Computed values

crystal  case  functional  remark  Bader charge on the attacked Al atom [e]  Bader charge of the leaving oxygen [e]  partial charge (Bader) on the molecule's N [e]  Bader charge on the transferred H atom [e]
amorphous-phase Al$_{2}$SiO$_{5}$  reaction Al-O + NH3 → Al-NH2 + H-O of one molecule with one Al-O bond, in the pre-reactive complex formed at one typical 1.8 Å bond, where the Al to be attacked has 4 O neighbours in the host and the leaving O binds 3 Al at 123° and 127° to that bond  r2SCAN+rVV10  a learned potential made the glass; other bonds change too  2.50  -1.65  -1.49  0.45